- ordered Sr0.75Ca0.25O [#65]: r²SCAN formation energy -3.01 eV atom⁻¹
- La2AuGe [Fm-3m]: SevenNet-l3i5 (machine-learned potential) formation energy -0.83 eV atom⁻¹